First-principles data

Compound; Symmetry; Case; Method; Remark; Result
amorphous In-Ga-Zn oxide (In:Ga:Zn = 2:1:2); -; "O atom (bonded to 1 In, 1 Ga and 1 Zn; 1.82 Å from the defect) at interstitial H (charge +1; as a hydroxyl; nearest metals In at 2.5 Å, Zn at 2.7 Å, In at 2.8 Å, Ga at 2.9 Å and In at 3.1 Å)"; HSE06 on r2SCAN geometries; "such values missed their lab check; a learned potential made the glass"; ¹⁷O quadrupolar coupling constant C_Q 3.76 MHz
zinc- and titanium-codoped wurtzite GaN, with 8.33% and 8.33% of cation sites occupied, respectively; -; (0001) film, 0% epitaxial strain, one Ga40Zn4Ti4N48 SQS supercell; r2SCAN+rVV10; -; "mean Z*_⊥(N), perpendicular to c -2.68 e; mean BEC of N along c -2.87 e"
a-BN (sp²); -; one Ne atom, bottleneck of one cell, ring = 8 B + 8 N, d(bottleneck center–nearest atom) = 2.15 Å in the unperturbed host, guest–host d_min = 2.33 Å for Ne···N; r2SCAN+rVV10; the glass is a bond-switching model; "length of the diffusive jump over the energy barrier 5.7 Å; Δr_max of the glass atoms (initial to final state of the jump) 0.1 Å; E_m of that single hop from its higher-energy site (coarser settings) 0.61 eV; E_TS − E(deeper site) for that single hop at coarser settings 0.78 eV"
rhombohedral yttrium oxyfluoride; R-3m; phosphorus interstitial defect (P(i)); r2SCAN with HSE06 band edges; "a lower state may be missing; the host's gap may be too narrow"; "(1+/1−) thermodynamic transition level above the valence band edge 3.95 eV; (1+/1−) thermodynamic transition level below the conduction band edge 2.69 eV; (1−/3−) thermodynamic transition level above the valence band edge 4.66 eV; (1−/3−) thermodynamic transition level below the conduction band edge 1.98 eV"
amorphous In-Ga-Zn oxide (In:Ga:Zn = 3:1:1); -; "10 O atoms (those within 4 Å of the defect) at interstitial H (charge -1; as H on metal; nearest metals In at 1.7 Å, In at 2.1 Å, In at 3.1 Å, In at 3.5 Å and Ga at 4.0 Å)"; DFT (r2SCAN); "not checked against measurements; a learned potential made the glass; usually not the lowest form at this charge; includes a lasting rearrangement of the glass; without the cell's charged background, about 0.2 eV higher per unit of positive charge"; mean initial-state ΔE_B(O 1s) relative to the same atoms with no defect -0.03 eV
self-trapped holes (a peroxide at charge +2) in amorphous In-Ga-Zn oxide (In:Ga:Zn = 2:3:1); -; on atoms within a few Å of an O site at the top of the valence band, originally bonded to Zn at 1.90 Å, Zn at 1.92 Å, In at 2.07 Å; hybrid DFT (HSE06); "a learned potential made the glass; not checked against measurements, and a related check on crystals missed; a single hole may be bound too weakly; one site in one model"; correlation energy U -0.63 eV
amorphous In-Ga-Zn oxide (In:Ga:Zn = 5:1:6); -; "metal with a share of the trapped electrons at an O vacancy holding one H (charge -1; with two electrons trapped on metals)"; LAK ΔSCF on r2SCAN geometries; "not checked against measurements; a learned potential made the glass; most sites may ionize in a larger cell; some sites aren't minima in HSE06; some sites include a lasting rearrangement of the glass; most sites are probably less stable than at charge +1"; 1-sigma scatter of the In 3d core-electron binding energy shift (ΔCEBE) across 14 sites where the atom concerned is indium 0.23 eV
HZO (HfZrO4); Pc; tungsten on the hafnium site (WHf), total magnetization (μB): 2 for q = 0, 3 for q = -1; DFT (r2SCAN); "the host also self-traps holes; such energies were too low in their lab check"; photon energy of vertical emission on hole capture at charge -1, if radiative 2.70 eV